Simulation summary

## the gas-phase dissociative ionization e⁻ + Nb(O)Me → NbO + CH3⁺ + 2 e⁻
PBE0-D3(BJ)//ωB97X-D3(BJ) results
remark: not checked against measurements
thermochemical onset at 0 K: 12.49 eV

## the gas-phase dissociative electron attachment e⁻ + Ir(CO)3 → Ir(CO)2⁻ + CO
PBE0-D3(BJ)//ωB97X-D3(BJ) results
remark: not checked against measurements
thermochemical onset at 0 K: -0.41 eV

## the gas-phase dissociative electron attachment e⁻ + GaMe2(NH2) → GaMe2⁻ + NH2
ωB97M-V//ωB97X-D3(BJ) results
remark: not checked against measurements
thermochemical onset at 0 K: 3.00 eV

## gas-phase ion-pair formation e⁻ + GeH3(iPr) → GeH2(iPr)⁺ + H⁻ + e⁻
r2SCAN-D4//ωB97X-D3(BJ) results
remark: not checked against measurements
thermochemical onset at 0 K: 9.92 eV

## gas-phase dissociative ionization e⁻ + EtCHO → CH3CH2CO⁺ + H + 2 e⁻, parent molecule: propanal
B2GP-PLYP-D3(BJ)//ωB97X-D3(BJ) results
remark: this method's mean absolute error is over its lab check's limit
thermochemical onset at 0 K: 10.41 eV

## gas-phase dissociative electron attachment e⁻ + AlH2(nPr) → AlH(nPr) + H⁻
PBE0-D3(BJ)//ωB97X-D3(BJ) results
remark: not checked against measurements
thermochemical onset at 0 K: 2.79 eV

## the gas-phase dissociative electron attachment e⁻ + SeH(NHMe) → Se(NHMe)⁻ + H
B2GP-PLYP-D3(BJ)//ωB97X-D3(BJ) results
remark: not checked against measurements
thermochemical onset at 0 K: 1.35 eV

## the gas-phase dissociative electron attachment e⁻ + AsF2Cl → AsFCl⁻ + F
B2GP-PLYP-D3(BJ)//ωB97X-D3(BJ) results
remark: not checked against measurements
thermochemical onset at 0 K: 3.29 eV